compound; space group; system; theory; lowest optical phonon frequency at Γ (imaginary shown as negative) [cm^-1]
NaAlSi; P4/nmm; -0.75% uniaxial strain along [001]; PET-MAD-S 1.6 (machine-learned potential); 129.9
GaAs (gallium arsenide); -; +2% biaxial strain in the (110) plane, other dimensions held; PBE+D3; 247.4
Pb2SnHf3O9; P-3m1; -; PBEsol; -144.2
2H-gallium antimonide; -; -; r²SCAN; 41.43
wurtzite cadmium sulfide; P63mc; -; r²SCAN; 42.72
BiAsO4; I-4; -; PBEsol; 46.09
Fe6CoMnNi2; P4mm; -; MACE-MPA-0 (machine-learned potential); 63.52
HfZrNb2S8; C2/m; -; PET-OMAD-S (machine-learned potential); 75.56
LiCrPO4; I-4; -; PET-OMat-S (machine-learned potential); 129.4
TaNbVN3; P3m1; -; PET-OMat-S (machine-learned potential); 140.9
TlBiSe2 (thallium bismuth selenide); R-3m; on the lattice of TlBiS2; PBEsol; 58.53
TaMoC2; P-3m1; -; PET-OMAD-S (machine-learned potential); 145.9